crystal	symmetry	theory	colour CIELAB (L*)	colour CIELAB (a*)	colour CIELAB (b*)	colour CIELAB (C*)
Mg2Ca5	R-3m	r2SCAN meta-GGA	87	-2	11	11
Zn5AgZr4	P4/mmm	r2SCAN meta-GGA	80	-2	4	4